crystal & symmetry & method & remark & result \\
\hline
AuCuZn & P3m1 & r²SCAN-L & - & density of states within about 0.2 eV of the Fermi level 0.284 states/eV per atom; mean Fermi velocity 11.21 10⁵ m/s \\
Al₆Ti & C2/m & r2SCAN & - & mean distance from the Ti site to its 12 nearest neighbours 2.817 Å \\
As₂F₂O₆Se & P3̄ & LAK & - & calculated band gap 3.10 eV \\
InAl4BiSb4 & Cm & PBEsol & doubtful & static dielectric constant 15.6 \\